{"compound": "F/TiN(111) (1 ML, adsorbed at the next-layer N sites)", "system": "reaction F* + Hf(NEtMe)4 → NEtMe* + HfF(NEtMe)3 (Hf(NEtMe)4 = tetrakis(ethylmethylamido)hafnium), 0.93 nm² cell", "method": "optB88-vdW//r2SCAN+rVV10", "remark": "not checked against measurements", "adsorbed-product state energy with respect to the isolated reactants [eV]": -0.63, "reaction energy to the fully separated products, referenced to the separated reactants [eV]": 0.49, "E_des of the gaseous product [eV]": 1.12}
{"compound": "native oxide of molybdenum, modeled as amorphous MoO3 with 4.1 OH per nm²", "system": "reaction [C2H3O2]* + MoCl5 → Cl* + [C2H3O2]MoCl4* at a full inhibitor layer of acetic acid (bound by AcOH + OH* → C2H3O2* + H2O; 4.1 per nm²), 1.46 nm² cell", "method": "optB88-vdW//r2SCAN+rVV10", "remark": "not checked against measurements; a structure isn't fully relaxed; one patch of a glass that a learned potential made; the reference layer relaxed to a lower form", "adsorbed-product state energy with respect to the isolated reactants [eV]": -1.09}
{"compound": "bare W(110)", "system": "reaction MoCl5 → MoCl4* + Cl* at a full inhibitor layer of phenylphosphonic acid (bound by PhPO3H2 → PC6H6O3* + ½ H2; 2.0 per nm²), less one molecule per cell,, 1.48 nm² cell", "method": "optB88-vdW//r2SCAN+rVV10", "remark": "not checked against measurements; other bonds change too", "adsorbed-product state energy with respect to the isolated reactants [eV]": -6.36}
{"compound": "hydroxylated hexagonal La2O3(0001), with 10.0 OH per nm²", "system": "reaction HfCl4 → HfCl3* + Cl* at a full inhibitor layer of aniline (bound by aniline + OH* → C6H6N* + H2O; 3.3 per nm²), less one molecule per cell,, 1.20 nm² cell", "method": "HSE06-D3(BJ)//r2SCAN+rVV10", "remark": "not checked against measurements; other bonds change too; the inhibitors move aside, over an unknown barrier; the slab has a lower form; the surface has many forms, and lower ones may exist", "adsorbed-product state energy with respect to the isolated reactants [eV]": -2.60}
{"compound": "amorphous HfO2 with 6.7 OH per nm²", "system": "reaction [C6H6N]* + HfCp(OMe)3 → OMe* + [C6H6N]Hf(C5H5)(OMe)2 (HfCp(OMe)3 = (cyclopentadienyl)trimethoxohafnium) at a full inhibitor layer of aniline (bound by aniline + OH* → C6H6N* + H2O; 4.2 per nm²), less one molecule per cell,, 1.19 nm² cell", "method": "rev-vdW-DF2//r2SCAN+rVV10", "remark": "not checked against measurements; in the adsorbed product the ligand only bridges to the surface; one patch of a glass that a learned potential made", "adsorbed-product state energy with respect to the isolated reactants [eV]": -0.33}
{"compound": "amorphous SiO2 with 4.1 OH per nm²", "system": "reaction O-H* + HfCl4 → O-HfCl3* + HCl at a full inhibitor layer of (dimethylamino)dimethyl(octyl)silane (bound by SiMe2(nOct)(NMe2) + H* → SiC10H23* + C2H7N; 2.8 per nm²), less one molecule per cell,, 1.45 nm² cell", "method": "rev-vdW-DF2//r2SCAN+rVV10", "remark": "not checked against measurements; one patch of a glass that a learned potential made; the reference layer relaxed to a lower form; the slab has a lower form", "adsorbed-product state energy with respect to the isolated reactants [eV]": -0.03}
{"compound": "bare (111) face of copper", "system": "reaction RuO4 → RuO3* + O* at a full inhibitor layer of octylphosphonic acid (bound by OctPO3H2 → PC8H18O3* + ½ H2; 5.4 per nm²), 1.48 nm² cell", "method": "r2SCAN+rVV10", "remark": "not checked against measurements; the inhibitors move aside, over an unknown barrier", "adsorbed-product state energy with respect to the isolated reactants [eV]": -0.15}
{"compound": "bare (0001) face of ruthenium", "system": "reaction C7H18NSi* + H2O → SiMe3(NEt2) + OH* at a full inhibitor layer of (diethylamino)trimethylsilane (bound by SiMe3(NEt2) → SiC7H18N* + ½ H2; 1.9 per nm²), 1.57 nm² cell", "method": "r2SCAN+rVV10", "remark": "this method missed its lab check on layers' densities and losses; other bonds change too", "reaction energy to the fully separated products, referenced to the separated reactants [eV]": 0.61, "E_des of the gaseous product [eV]": 1.12}
{"compound": "bare (110) face of molybdenum", "system": "reaction C3H8N* + H2 → NMe3 + H* at a full inhibitor layer of trimethylamine (bound by NMe3 → C3H8N* + ½ H2; 3.3 per nm²), 1.54 nm² cell", "method": "RPBE//r2SCAN+rVV10", "remark": "r2SCAN+rVV10 missed its lab check on layers' densities and losses", "adsorbed-product state energy with respect to the isolated reactants [eV]": -0.60, "reaction energy to the fully separated products, referenced to the separated reactants [eV]": -1.22, "E_des of the gaseous product [eV]": -0.62}
{"compound": "germanium (100) surface, 2×1 dimer reconstruction, with one hydrogen atom on each dimer atom", "system": "reaction Ge-H* + B2H6 → Ge-B2H5* + H2, 1.28 nm² cell", "method": "r2SCAN+rVV10", "remark": "not checked against measurements; other bonds change too", "adsorbed-product state energy with respect to the isolated reactants [eV]": -0.11, "reaction energy to the fully separated products, referenced to the separated reactants [eV]": -0.06, "E_des of the gaseous product [eV]": 0.04}
{"compound": "amorphous WO3 with 4.1 OH per nm² (a model of tungsten's native oxide)", "system": "reaction [C2H3O2]* + MoCl5 → Cl* + [C2H3O2]MoCl4 at a full inhibitor layer of acetic acid (bound by AcOH + OH* → C2H3O2* + H2O; 3.4 per nm²), 1.46 nm² cell", "method": "optB88-vdW//r2SCAN+rVV10", "remark": "not checked against measurements; one patch of a glass that a learned potential made", "adsorbed-product state energy with respect to the isolated reactants [eV]": -0.83, "reaction energy to the fully separated products, referenced to the separated reactants [eV]": -0.02}
{"compound": "NH2- and H-passivated Si(100)-(2×1) with one of each on every dimer and the NH2 groups lined up on a single side of the row", "system": "reaction N-H* + Hf(NEtMe)4 → N-Hf(NEtMe)3* + HNEtMe (Hf(NEtMe)4 = tetrakis(ethylmethylamido)hafnium), 1.18 nm² cell", "method": "ωB97M-V//r2SCAN+rVV10", "remark": "not checked against measurements", "adsorbed-product state energy with respect to the isolated reactants [eV]": -1.49, "reaction energy to the fully separated products, referenced to the separated reactants [eV]": -0.67, "E_des of the gaseous product [eV]": 0.83}
{"compound": "bare Pt(111)", "system": "reaction C4H10O3P* + H2O → BuPO3H2 + OH* at a full inhibitor layer of butylphosphonic acid (bound by BuPO3H2 → PC4H10O3* + ½ H2; 4.8 per nm²), 1.67 nm² cell", "method": "optB88-vdW//r2SCAN+rVV10", "remark": "r2SCAN+rVV10 missed its lab check on layers' densities and losses", "adsorbed-product state energy with respect to the isolated reactants [eV]": 0.64}
{"compound": "bare cubic-phase TaN(100) with a distortion", "system": "reaction MoO2Cl2 → MoO2Cl* + Cl* at a full inhibitor layer of bis(dimethylamino)dimethylsilane (bound by SiMe2(NMe2)2 → SiC4H12N* + C2H6N*; 1.3 per nm²), less one molecule per cell,, 1.54 nm² cell", "method": "optB88-vdW//r2SCAN+rVV10", "remark": "not checked against measurements; its electronic state is in doubt; other bonds change too; the ideal slab's distortion is peculiar to this cell", "adsorbed-product state energy with respect to the isolated reactants [eV]": -6.71}
{"compound": "amorphous Si3N4 with surface densities of 4.3 NH2 and 4.3 NH per nm²", "system": "reaction [C6H5O]* + MoCl5 → Cl* + [C6H5O]MoCl4 at a full inhibitor layer of phenol (bound by phenol → C6H5O* + H*; 1.7 per nm²), less one molecule per cell,, 1.16 nm² cell", "method": "optB88-vdW//r2SCAN+rVV10", "remark": "not checked against measurements; its edge-sharing tetrahedra may be unusually reactive; one patch of a glass that a learned potential made; the slab has a lower form", "adsorbed-product state energy with respect to the isolated reactants [eV]": -1.11, "reaction energy to the fully separated products, referenced to the separated reactants [eV]": -0.01}
{"compound": "Si0.5Ge0.5(100) with Si-OH and Ge-H on every dimer, zigzagging between the two sides of the row", "system": "reaction Ge-H* + Ru(EtCp)2 → Ge-Ru(EtCp)* + EtCpH (Ru(EtCp)2 = bis(ethylcyclopentadienyl)ruthenium) at a full inhibitor layer of (dimethylamino)trimethylsilane (bound by SiMe3(NMe2) + H* → SiC3H9* + C2H7N; 3.3 per nm²), less one molecule per cell,, 1.22 nm² cell", "method": "rev-vdW-DF2//r2SCAN+rVV10", "remark": "not checked against measurements; one random arrangement of the alloy", "adsorbed-product state energy with respect to the isolated reactants [eV]": 1.26}
{"compound": "bare RuO2(110)", "system": "reaction HfCl4 → HfCl3* + Cl*, 1.18 nm² cell", "method": "r2SCAN+rVV10", "remark": "not checked against measurements; r2SCAN+rVV10's magnetism here may be an artefact", "adsorbed-product state energy with respect to the isolated reactants [eV]": -4.35}
{"compound": "OH-terminated amorphous Al2O3 (7.2 OH per nm²) carrying O-Ru(C5H5)* formed via O-H* + RuCp2 → O-Ru(C5H5)* + CpH", "system": "reaction Ru(C5H5)* + H2 → RuH* + CpH, 1.11 nm² cell", "method": "HSE06-D3(BJ)//r2SCAN+rVV10", "remark": "not checked against measurements; one patch of a glass that a learned potential made; the slab has a lower form", "adsorbed-product state energy with respect to the isolated reactants [eV]": 0.29, "reaction energy including product desorption, relative to the separated reactants, with the surface annealed [eV]": 2.98}